Computed values

cubic Ag3 V1 [Pm-3m] by DFT (LDA) -> volume per atom 15.9 Å3/atom
MgZrO3 [P4mm] by DFT-r2SCAN (remark: doubtful) -> harmonic mean of the directional hole effective masses 1.579 m0
NbMoS4 [R3m], at 3 GPa by GFN1-xTB (tight binding) (remark: doubtful: the average over energy may be far from the value at the Fermi level itself, and can even change the other way) -> near-Fermi-level density of states (DOS, window half-width ≈ 0.2 eV) 0.722 states/eV per atom
trigonal ZnS (zinc(II) sulfide) [P3m1] by DFT-r2SCAN -> a 3.809 angstrom, cell parameter along the c axis 31.11 angstrom, crystal density 4.138 g cm⁻³, mean NN distance 2.333 angstrom, distance from sulfur to the closest atom in its first coordination shell 2.332 angstrom, longest S–neighbour distance in the first coordination sphere 2.338 angstrom; vs measured: ZnS (phase not stated): density 4100 kg/m³ (Ag-activated scintillator)
perfluoronaphthalene (C10F8), under an applied pressure of 0.5 GPa by vdW-DF3-opt1 -> theoretical band gap 2.97 eV
rhombohedral Co1 Ni1 Si2 Ti2 [R3m], +3% biaxial strain parallel to (0001) by PET-OMAD-S (machine-learned potential) -> strain-induced change in total energy 15.98 meV atom⁻¹, mean in-plane stress (negative in compression) 5.359 GPa
rhombohedral As2 Ba1 Na4 [R-3m], ε_biax = +3% in the (10-10) plane, all other strains zero by DFT-HSE06 -> theoretical band gap 0.98 eV
In3GaN3Sb [Amm2] by DFT-PBEsol -> near-Fermi-level density of states (DOS, window half-width ≈ 0.2 eV) 0.124 states/eV per atom, G_Hill 29.63 GPa, E_VRH 79.90 GPa, VRH Poisson's ratio 0.348, isotropic aggregate VP 4.421 km s⁻¹, speed of sound (shear waves, polycrystal) 2.133 km s⁻¹